Task: estimate the MACE-MPA-0 (machine-learned potential) result for orthorhombic Au2Ta2P3Cl3 [Amm2, No. 38] (remark: without LO-TO splitting).
Answer: ω_max(Γ) 338 1/cm

Q: What does PET-MAD-S 1.6+D3(BJ) (machine-learned potential) give for monoclinic ordered Bi2S1.5Te1.5 [C2/m, No. 12] (remark: without LO-TO splitting)?
A: The ω_max(Γ) is 235 1/cm.